With hybrid DFT (HSE06), we obtain for the (010) surface of Ca3Cu4Si2 (space group C2/m) (8.0 Å film) a DOS near EF (about ±0.2 eV) of 0.405 states/eV per atom.
With r2SCAN+D3(BJ)+SOC, we obtain for RhAuCuZn(110) (space group F-43m, no. 216) (t_film = 6.4 Å) a DOS near EF (about ±0.2 eV) of 0.457 states/eV per atom.
Calculations on YWN3 (space group C2/c, no. 15) with SevenNet-l3i5 (machine-learned potential) yield an E_f of -1.04 eV/atom.
With optB88-vdW, we obtain for the Cu(Pd)^0 defect (next to 6 Cu, 3 In and 3 Pd) in Pd4Cu3In2 (space group C2/m, no. 12) (36-atom simulation cell) a DOS near EF (about ±0.4 eV) of 0.339 states/eV per atom.
With rev-vdW-DF2, we obtain for Hf substituting for Zr (13-fold site) in Zr5Ru (space group C2/m) (1 in 30) (remark: doubtful: it includes the strain energy of another functional's geometry) a substitution energy of -0.02 eV.
With HSE12, we obtain for Ba2Pt4InSn(10-10) (space group P-3m1, no. 164) (t_film = 12.0 Å) a WF of 3.40 eV.
Calculations on LaRu2SiAs(100) (space group I4mm, no. 107) (t_film = 6.3 Å) with SG4 (remark: doubtful: it includes the strain energy of another functional's geometry) yield a surface energy γ of 2.10 J/m².
Calculations on Nb2WMo2S10 (space group Cm, no. 8) with HSE06+D3(BJ) (remark: doubtful: it includes the strain energy of another functional's geometry) yield an E_f of -1.12 eV/atom.
With DFT (r2SCAN), we obtain for the Mo(i)^0 defect in K2MoO3S (space group C2/m, no. 12) (28-atom simulation cell) a total spin magnetic moment of the cell of 2 μB.
With hybrid DFT (HSE06), we obtain for Zn substituting for Ga (site 2 of 8) in Ga8P5As3 (space group P3m1) (1 in 24) (remark: doubtful: it includes the strain energy of another functional's geometry) a substitution energy of 1.14 eV.
Calculations on a 2D form of NbSn2S6 (space group P-31m, no. 162) (3L) with HSE06+D3(BJ) yield a DOS near EF (about ±0.2 eV) of 0.168 states/eV per atom.
With HISS, we obtain for the (100) surface of ZrRhCuSi2 (space group I-4m2) (7.5 Å film) a DOS near EF (about ±0.2 eV) of 0.497 states/eV per atom.
Calculations on Rb4OBr2 (space group I4/mmm, no. 139) with optPBE-vdW yield an E_f of -1.67 eV/atom.
Calculations on TiNbRu2 (space group P4/mmm, no. 123) with PET-OMAD-S (machine-learned potential) yield a G_VRH of 74.93 GPa, a polycrystalline Young's modulus (Hill) of 202.2 GPa, a C11 of 331.0 GPa, a C12 of 140.7 GPa, a C13 of 189.8 GPa and a C33 of 314.0 GPa.
With hybrid DFT (HSE06), we obtain for Zn3Se2Te(10-10) (space group P63mc, no. 186) (t_film = 7.1 Å) a computed band gap of 2.37 eV.
With hybrid DFT (HSE06), we obtain for SiCO4 (space group P1, no. 1) a cell volume per atom of 11.9 Å3/atom.